Computed values

Within r²SCAN+rVV10, the etch step (*N)2SiF2 + HF(g) + NH3(g) → (*N)SiF3 + *NH + NH3(g) (HF breaking the Si-N back bond, with NH3 as the proton's relay; once the site has reacted with 1 HF) on β-Si$_{3}$N$_{4}$(10$\bar{1}$0) with a NH$_{2}$ coverage of 4.5 nm⁻² and a NH coverage of 4.5 nm⁻² (1.32 nm² cell) (remark: this method missed its lab check on barriers; a higher saddle may lie on the way; a lower path may exist; the saddle covers only part of the step) is found to have an activation barrier (from the adsorbed state) of 1.02 eV, a transition-state energy (relative to the separated reactants) of -0.45 eV and a reverse barrier (from the adsorbed products) of 1.09 eV.